First-principles data

compound & space group & method & result \\
\hline
monoclinic Ca₂MnIr₂ & C2/c, No. 15 & r2SCAN meta-GGA & shortest Mn–Ir bond length 2.50 angstrom; shortest Ca–Ir bond length 3.01 angstrom \\
monoclinic KYFeCl₆ & C2, No. 5 & r2SCAN+U+rVV10 & mean Fe spin magnetic moment including the spin polarization it induces 4 μB \\
trigonal RbInSnBr₆ & P312, No. 149 & r2SCAN+rVV10 shifted to the HSE06 gap & photon energy at which the direct absorption coefficient reaches 1 μm⁻¹ 3.16 eV; theoretical absorption threshold measured from the band-gap energy 0.38 eV; photon energy at which the direct absorption coefficient reaches 10 μm⁻¹ 4.35 eV; optical absorption coefficient for vertical transitions at a wavelength of 589 nm 0.00 per μm; ideal solar conversion efficiency of a 0.5 micron thick PV cell without phonon-assisted absorption 0.7 % \\
orthorhombic LaPdZnAl₂ & Imm2, No. 44 & r2SCAN meta-GGA & mean Bader atomic volume of lanthanum 22.8 Å3; mean Bader atomic volume of palladium 28.0 Å3; mean Bader atomic volume of zinc 18.5 Å3; mean Bader atomic volume of aluminum 15.9 Å3 \\
La3Pd4Si2 & C2/m & r2SCAN meta-GGA & La-5d N(E_F) per eV per La atom 0.61; La-4f N(E_F) per eV per La atom 0.096; Pd-4d N(E_F) per eV per Pd atom 0.26; Si-3p N(E_F) per eV per Si atom 0.94 \\
Rb2PbBi2 & C2/m & r2SCAN+rVV10 & formation energy -0.40 eV per atom \\
monoclinic Mg₃Mn₂Si₄O₁₄ & C2/c, No. 15 & r2SCAN+U & electron DOS mass m_de 5.0 m_e; conduction band effective density of states N_c at 300 K 2.8e+20 cm^-3; energy difference from the first conduction band to the next with the same spin 0.02 eV; absolute energy difference between the majority- and minority-spin conduction band edges 1.18 eV; valence-band hole effective mass 25 m_e; m_h* (DOS) 8.2 m_e \\
trigonal SrIr₂As₂ & P3₂21, No. 154 & r2SCAN meta-GGA & hole effective mass in the ab plane 0.75 m_e; effective mass of holes in the c direction 0.40 m_e \\
orthorhombic Ca₃RhAg₂ & Cmmm, No. 65 & r2SCAN meta-GGA & Ca-3d N(E_F) per eV per Ca atom 0.31; Rh-4d N(E_F) per eV per Rh atom 0.42; Ag-4d N(E_F) per eV per Ag atom 0.023 \\
BaAu2GeSe2S2 & C2 & r2SCAN+SOC & valence-band spin splitting Δ_v 22 meV; valence-band spin-splitting coefficient α 0.29 eV Å; spin splitting of the conduction band 0.00 meV; spin-splitting coefficient α for conduction electrons 0.23 eV Å \\
FeV2O6 & P42nm & r2SCAN+U & shortest V–O bond length 1.78 angstrom; shortest Fe–O bond length 1.97 angstrom \\
rhombohedral Rb₃Pd₂O₆ & R3̄, No. 148 & r2SCAN meta-GGA & mean Bader atomic volume of rubidium 26.2 Å3; mean Bader atomic volume of palladium 11.4 Å3; mean Bader atomic volume of oxygen 15.4 Å3 \\